First-principles data

(110) Fe5 O8 surface in C2/m, no. 12, 14.3 Å film | r2SCAN+rVV10 | magnetic moment 1.5 μB per atom
(0001) Am1 Cl3 surface in P6_3/m, no. 176, 8.2 Å film | PBEsol+U | magnetic moment 1.5 μB per atom
BaYb2NiO5 in Immm | PBEsol (remark: 4f moments left out) | magnetic moment 0.1 μB per atom
Al1 Ni1 O4 in Pmmm, no. 47 | r2SCAN+SOC | magnetic moment 0.2 μB per atom
Mo1 Se3 Te1 V1 in Imm2, no. 44 | optB88-vdW | magnetic moment 0.1 μB per atom
YbFeGe in C2/m, (010) surface, 6.1 Å film | PBEsol | magnetic moment 0.5 μB per atom
Sr2FeNbO6 in P21/c, (010) surface, 5.6 Å film | r2SCAN (remark: not the ground state) | magnetic moment 0.5 μB per atom
As2 Ca1 Co4, thin film exposing the (100) face, about 14 Å thick (on the ordered crystal's own axes) | HSE06 | magnetic moment 0.9 μB per atom
MgIrCoAl in F-43m, (110) surface, 16.8 Å film | r2SCAN (remark: doubtful) | magnetic moment 0.2 μB per atom
Zn3CoF8 in C2/m | r2SCAN+rVV10 | magnetic moment 0.2 μB per atom
Co4 Ni1 Pt4 in I4/mmm, no. 139 | GAM | magnetic moment 1.1 μB per atom
(010) Al1 B1 Mn1 surface in C2/m, no. 12, 4.4 Å film | HSEsol | magnetic moment 0.9 μB per atom
Ca3CrN3 in Cmcm, (001) surface, 10.0 Å film | r2SCAN (remark: doubtful: the cells may be in different spin or electronic states, so their differences needn't come from the stated change) | magnetic moment 0.0 μB per atom
Mg1 S8 V4 in F-43m, no. 216 | HISS | magnetic moment 0.5 μB per atom
(11-20) F6 Sr1 V1 Zn1 surface in P312, no. 149, 8.1 Å film | PBEsol | magnetic moment 0.3 μB per atom
Si1 U1 in Pnma, no. 62 | PBEsol | magnetic moment 0.6 μB per atom
Co1 Ru2 in P-3m1, no. 164 | MS-B86bl | magnetic moment 0.6 μB per atom
(110) Al5 Co2 Ir1 Ni2 surface in P4mm, no. 99, 6.1 Å film | r2SCAN | magnetic moment 0.1 μB per atom
MnSi2 in I4/mmm, (001) surface, 14.6 Å film | HSE06 | magnetic moment 0.6 μB per atom
Ag2Cu3F8 in C2/m, (110) surface, 15.3 Å film | PBEsol+U | magnetic moment 0.2 μB per atom
(110) Fe5 Pd4 Pt1 surface in P4/mmm, no. 123, 7.6 Å film | HSE06 (remark: doubtful: the run may have ended in a false, metastable or unconverged electronic or spin state) | magnetic moment 1.9 μB per atom
Cr5 Mg1 Te8 in F-43m, no. 216 | r2SCAN | magnetic moment 1.1 μB per atom
Pt2 S3 Se3 V1 in Cm, no. 8 | TASK | magnetic moment 0.1 μB per atom
(11-20) Co2 Ni3 Pt2 surface in R-3m, no. 166, 6.5 Å film | PBEsol | magnetic moment 1.0 μB per atom
Cu1 Hf6 Te2, thin film exposing the (10-10) face, about 13 Å thick (on the ordered crystal's own axes), with Ti for the outermost Hf | HSE06 | magnetic moment 0.2 μB per atom
Ge1 O8 Si1 U2 in I-4, no. 82 | PBEsol | magnetic moment 0.3 μB per atom
(100) Ge1 Ru1 Sm1 surface in P4/nmm, no. 129, 4.3 Å film | PBEsol | magnetic moment 1.9 μB per atom
Cu2 Ni1 Pd1 in R-3m, no. 166 | r2SCAN | magnetic moment 0.1 μB per atom
C2 Mn1 O6 in R-3, no. 148 | HISS | magnetic moment 0.3 μB per atom
(010) O7 Ti2 V2 surface in P-1, no. 2, 10.0 Å film | r2SCAN+rVV10 | magnetic moment 0.4 μB per atom
Co4 Ni1 Pt3 in Immm, no. 71 | HISS | magnetic moment 1.3 μB per atom
As1 Sb1 Se2 U2 in P2_1/m, no. 11 | PBEsol+SOC | magnetic moment 0.6 μB per atom